We ran r2SCAN on BiSnInNi6Sb (Pmm2, #25) (remark: doubtful: it includes the strain energy of another functional's geometry) and found that its mixing energy relative to Ni6In2BiSb and Ni6Sn2BiSb in the Pmm2 structure is -5.105 meV/atom.